Simulation summary

NaRb2P (space group P63/mmc, hexagonal), -0.75% biaxial strain in the (0001) plane by rSCAN → theoretical electronic band gap 0.59 eV
AsTe (space group I4/mmm, tetragonal) by RPA@r²SCAN (remark: doubtful: it includes the strain energy of another functional's geometry) → formation enthalpy 0.15 eV per atom